DFT (r2SCAN) predicts that LaMgPtIn3 (space group Cmcm) has a net magnetic moment of 0.0 μB per atom. hybrid DFT (HSE06) gives Mg2CdMoO6 (space group R3) a calculated band gap of 3.4 eV.